Computed values

[PBEsol+D3] CdHgZn2S4 (space group Pm) (remark: doubtful: it includes the strain energy of another functional's geometry): E_form = -0.65 eV per atom
[DFT (PBE)] (100)-oriented orthorhombic Si2TiZr surface (space group Pmn21, no. 31), 7.5 Å slab: density of states within about 0.2 eV of the Fermi energy = 0.612 states/eV per atom
[PET-OMAD-S+D3(BJ) (machine-learned potential)] monoclinic HfSe4Zr (space group P2/c, no. 13), isolated sheet, 2L: energy of cleavage = 0.78 J/m^2
[DFT (PBE)] (100)-oriented MnP-type PdSi surface (space group Pnma, no. 62), 11.1 Å slab: work function = 4.81 eV
[DFT (PBE)] (010)-oriented M'-O4TaY surface, 11.1 Å slab: ionisation energy = 7.53 eV
[PBE+D3(BJ)] InGaSe2 (space group P-3m1), under -1.2% of biaxial strain in the (0001) plane: a = 3.847 Å, unit-cell edge length c = 16.58 Å
[PET-OMAD-S (machine-learned potential)] orthorhombic Al6NbTa (space group Cmmm, no. 65), neutral vacancy on the niobium sublattice, in-plane biaxial strain of -0.75%, (010)-oriented ({001} in the tetragonal setting), supercell size 32 atoms, elemental reference states: defect formation enthalpy ΔHf = 2.35 eV
[DFT (PBE)] cubic Sr (space group Im-3m, no. 229): density of states within about 0.4 eV of the Fermi energy = 1.364 states/eV per atom, polycrystalline shear modulus in the Voigt-Reuss-Hill approximation = 5.29 GPa, E_Hill = 13.79 GPa, elastic stiffness constant C11 = 13.06 GPa, elastic stiffness constant C12 = 10.94 GPa, elastic stiffness constant C44 = 12.99 GPa; vs measured: Sr (Fm-3m): shear modulus = 6.08 GPa; Sr (fcc, Fm-3m): Young's modulus = 16 GPa
[DFT (r2SCAN)] (110)-oriented tetragonal NbRu2Ta surface (space group P4/mmm, no. 123), 4.3 Å slab: work function = 4.41 eV
[DFT (PBEsol)] trigonal C3GeSi3Sn (space group P3m1, no. 156), silicon-site aluminum (next to 3 C), substituted fraction x = 1/12 (remark: doubtful): substitution energy = -1.27 eV
[DFT (PBE)] HfMoC (space group P3m1), Mn substituting for Hf, 1 in 9: density of states within about 0.4 eV of the Fermi energy = 0.558 states/eV per atom, spin polarization ratio near the Fermi energy = 1.21 %, total spin magnetic moment of the cell = 1.636 μB, largest local spin magnetic moment μ_spin = 2.298 μB
[MEAM (force field)] (10-10)-oriented hexagonal Li5Mg surface (space group P-62m, no. 189), 9.1 Å slab (remark: doubtful): surface energy σ = 0.39 J/m^2